At the HSE06 on r2SCAN geometries level, an O atom (bonded to 1 In, 1 Ga and 2 Zn; 2.85 Å from the defect) at interstitial H (charge +1; as a hydroxyl; nearest metals Zn at 2.3 Å, Ga at 2.4 Å, Ga at 2.7 Å, Zn at 2.8 Å and Zn at 3.2 Å) in amorphous In-Ga-Zn oxide (In:Ga:Zn = 1:1:4) (remark: such values missed their lab check; a learned potential made the glass; includes a lasting rearrangement of the glass) shows a nuclear quadrupole coupling constant C_Q of ¹⁷O of -2.48 MHz.
At the B2GP-PLYP-D3(BJ)//ωB97X-D3(BJ) level, the gas-phase dissociative ionization e⁻ + AlMe2(NEtMe) → AlMe(NEtMe) + CH3⁺ + 2 e⁻ (remark: not checked against measurements) shows a minimum energy thermochemically required for the reaction at 0 K of 13.27 eV.
At the DFT-r2SCAN level, an In atom (bonded to 5 O; 3.89 Å from the defect) at interstitial H (charge -1; as a hydroxyl; nearest metals Ga at 2.4 Å, Zn at 2.6 Å, In at 2.8 Å, Ga at 3.1 Å and Zn at 3.3 Å) in InGaZnO4 (amorphous) (remark: not checked against measurements; a learned potential made the glass; metals trap two of the electrons, and in HSE06 such forms are almost never as stable as charge +1; includes a lasting rearrangement of the glass; without the cell's charged background, about 0.2 eV higher per unit of positive charge; with the core hole its sign may differ) shows an In 1s BE shift (initial state only) vs. mean In BE of the defect-free film of -0.14 eV and an In 1s BE shift (initial state only, same atom, defective minus pristine) of -0.01 eV.
According to harmonic transition-state theory on rev-vdW-DF2, the reaction (EtCp)* → cyclo[C(CH2CH2)CHCHCHCH]* + H* on Ru(10-11) (remark: this method missed its lab check on barriers) has a log₁₀ of the forward rate constant kf (s⁻¹) at 200 °C of 9.1, a log₁₀ of the forward rate constant kf (s⁻¹) at 300 °C of 9.7, a log₁₀ of the forward rate constant kf (s⁻¹) at 400 °C of 10.1 and a log10 of the reverse rate constant in s⁻¹ at 300 °C, per site at unit coverages of 6.4.
According to a collision-limit estimate on PBE0-D3(BJ), the gas-phase reaction In(dmae)3 → In(dmae)2 + dmae (dmae: 2-dimethylaminoethoxo) (remark: not checked against measurements) has an upper bound on log10(k∞/s⁻¹) at 200 °C of -12.9, an upper bound on log10(k∞/s⁻¹) at 300 °C of -6.9 and an upper bound on log10(k∞/s⁻¹) at 400 °C of -2.6.
At the harmonic transition-state theory on r2SCAN+rVV10//rev-vdW-DF2 level, the reaction NH3* → NH2* + H* on Ni/Si-terminated NiSi(010) (axes b < a < c) (remark: the same calculation in rev-vdW-DF2 missed its lab check on barriers) shows a log₁₀ of the forward rate constant kf (s⁻¹) at 200 °C of 7.9, a log₁₀ of the forward rate constant kf (s⁻¹) at 300 °C of 8.7, a log₁₀ of the forward rate constant kf (s⁻¹) at 400 °C of 9.3, a log10 of the reverse rate constant in s⁻¹ at 300 °C, per site at unit coverages of 4.7 and a log10 of the reaction probability per incident gas molecule at 300 °C of 0.0.
At the LAK on r2SCAN geometries level, an O atom (bonded to 3 Ga at 1.85 to 2.07 Å) in a-GaZnO (Ga:Zn = 2:1) (defect-free quenched configuration #2) (remark: such values missed their lab check; a learned potential made the glass) shows a nuclear quadrupole coupling constant C_Q of ¹⁷O of 3.65 MHz.
According to rev-vdW-DF2, the reaction COOH* → CO2* + H* on Co(0001) has a transition-state O–H bond length for the bond being broken of 1.42 Å, a transition-state imaginary-mode wavenumber with immobile slab atoms, sign dropped of 1416 1/cm, a q_ads(TS), net Bader charge of -0.62 e and an E_ZPE(TS) − E_ZPE(IS) of -0.23 eV.
At the r2SCAN+rVV10 level, the reaction O-[C4H12NSi]* + WCl5 → O-WCl4* + [C4H12NSi]Cl at a full inhibitor layer of bis(dimethylamino)dimethylsilane (bound by SiMe2(NMe2)2 + H* → SiC4H12N* + C2H7N; 2.1 per nm²), less one molecule per cell, on a-SiO2 (4.1 OH/nm²) (cell footprint 1.45 nm²) (remark: one patch of a glass that a learned potential made; the reference layer relaxed to a lower form; the slab has a lower form) shows a Bader partial charge on the reacting O atom in the transition-state structure of -1.49 e, a Bader partial charge on the reacting Si atom in the transition-state structure of 2.96 e, a Bader partial charge on the reacting W atom in the transition-state structure of 2.37 e and a Bader partial charge on the reacting Cl atom in the transition-state structure of -0.61 e.
At the ωB97X-D3(BJ) level, the product complex of the gas-phase reaction Si(CH3)3(N(CH3)2) + HOSiH2OSiH2OH → Si(CH3)3(OSiH2OSiH2OH) + HN(CH3)2 (singlet; second reactant: a molecular model of a pair of neighbouring silanols; surface modeled: silica) shows a length of the Si–N bond that is cleaved in the reaction of 4.03 Å, a Mayer bond order of the reaction's scissile Si–N bond of 0.00, a length of the H–O bond that is cleaved in the reaction of 2.35 Å, a Mayer bond order of the reaction's scissile H–O bond of 0.02, a Si–O separation for the bond created by the reaction of 1.67 Å and a Mayer bond order of the Si–O bond formed in the reaction of 1.00.
At the r2SCAN + transition-state theory with a kT/h prefactor level, an O vacancy near the interface of nitrided SiO2 on Si(001) (1.2 Å into the amorphous SiO2 from interface 1, total charge 0, reaction: Si-Si + H2 → Si-H + H-Si) (remark: one path at one site in one model; not checked against measurements) shows a log10(kf/s⁻¹) with zero-point energy correction at 125 °C of -17.4, a log10(kf/s⁻¹) with zero-point energy correction at 400 °C of -4.8, a base-10 logarithm of the reverse rate constant (s⁻¹) including zero-point energy at 125 °C of -13.0 and a base-10 logarithm of the reverse rate constant (s⁻¹) including zero-point energy at 400 °C of -2.2.
According to scalar-relativistic r2SCAN, the Ar + As system (two neutral atoms in free space) (lowest electronic state found, interaction energy divided by the bare nuclear Coulomb repulsion) (remark: not checked against measurements) has a screening function at r = 0.2 Å of 0.258, a screening function at r = 0.25 Å of 0.197, a screening function at r = 0.3 Å of 0.153, a screening function at r = 0.35 Å of 0.122, a screening function at r = 0.4 Å of 0.0999 and a screening function at r = 0.45 Å of 0.0829.
At the PBE0-D3(BJ)/SMD//B3LYP-D4 level, the cleavage of the Ge–Ge bond in Ge(OH)3-GeH3 (Ge cluster model) by F⁻ in aqueous solution (extra explicit waters: 3, etchant: 1 M, mechanism: associative) (remark: this method missed its lab check; the change with temperature is unreliable; ωB97M-V's barriers for Ge and SiGe are far above those from measured etch rates) shows a log10 k (Eyring, per bond, k in s⁻¹, 80 °C, 1 M etchant) of -7.3.
According to B2GP-PLYP-D3(BJ)//ωB97X-D3(BJ), gaseous SF6 (name: sulfur hexafluoride) has an EA_ad of 1.37 eV.
At the DD-PBE0 on HSE06 geometries level, Mg on In's site in bixbyite In2O3 (space group Ia-3) (charge +1, spin 1, on the In site with 6 O at a mean 2.19 Å, about C1 symmetry, nucleus: In with 5 O at 2.09 to 2.20 Å, 3.7 Å from the atom with the most spin) (remark: a lower, rearranged state exists) shows a ¹¹⁵In nuclear quadrupole coupling constant of -118 MHz and a local spin population from Voronoi analysis of -0.004 electrons.
According to PBEsol (partly with r2SCAN force constants) + T-matrix and Boltzmann transport, F_P in zinc blende AlP (space group F-43m) (defect charge +2, F in a relaxed off-site position, scattering by free carriers excluded, 1e20 defects per cm³) (remark: the same calculation in r2SCAN missed its lab check on dopants that give free carriers) has an average defect scattering rate of 1 THz phonons from mass contrast alone of 0.0081 ns⁻¹, an average defect scattering rate of 1.5 THz phonons from mass contrast alone of 0.044 ns⁻¹, an average defect scattering rate of 2 THz phonons from mass contrast alone of 0.16 ns⁻¹, an average defect scattering rate of 3 THz phonons from mass contrast alone of 1.4 ns⁻¹, an average defect scattering rate of 4 THz phonons from mass contrast alone of 6.5 ns⁻¹ and an average defect scattering rate of 6 THz phonons from mass contrast alone of 12 ns⁻¹.